SnTe2 (tin ditelluride) [Pa-3, cubic], (110) face, 10.6 Å thick layer
functional: LDA
ionization potential: 4.4 eV

Ge6SnSe8 [R-3, rhombohedral], atomically thin sheet, 2 ML
functional: r²SCAN+rVV10
electron band mass: 0.48 m0